KAg$_2$ZnF$_5$ (space group Immm) | r²SCAN | Bader volume averaged over K sites 18.9 Å^3 | Bader volume averaged over Ag sites 20.0 Å^3 | Bader volume averaged over Zn sites 8.0 Å^3 | Bader volume averaged over F sites 13.1 Å^3
TmNiSn (space group Pnma) | r²SCAN | Bader volume averaged over Tm sites 15.9 Å^3 | Bader volume averaged over Ni sites 17.9 Å^3 | Bader volume averaged over Sn sites 24.5 Å^3
La3In2Al4 (space group C2/m) | r²SCAN | Bader volume averaged over La sites 25.6 Å^3 | Bader volume averaged over In sites 36.2 Å^3 | Bader volume averaged over Al sites 23.4 Å^3
ZrAgB (space group R3m) | r²SCAN | Bader volume averaged over Zr sites 14.5 Å^3 | Bader volume averaged over Ag sites 21.4 Å^3 | Bader volume averaged over B sites 9.6 Å^3
LaNi$_2$ (space group P6/mmm) | r²SCAN | Bader volume averaged over La sites 21.8 Å^3 | Bader volume averaged over Ni sites 17.8 Å^3
filled skutterudite NdRu4Sb12 | r²SCAN | Bader volume averaged over Nd sites 22.3 Å^3 | Bader volume averaged over Ru sites 19.4 Å^3 | Bader volume averaged over Sb sites 25.5 Å^3
Ag$_2$SnSe$_2$S (space group Cmc2$_1$) | r2SCAN+rVV10 | Bader volume averaged over Ag sites 23.0 Å^3 | Bader volume averaged over Sn sites 20.5 Å^3 | Bader volume averaged over Se sites 31.1 Å^3 | Bader volume averaged over S sites 27.4 Å^3
ordered SrGa$_{3.5}$Al$_{0.5}$ (space group P$\bar{4}$m2) | r²SCAN | Bader volume averaged over Sr sites 19.3 Å^3 | Bader volume averaged over Ga sites 22.3 Å^3 | Bader volume averaged over Al sites 14.8 Å^3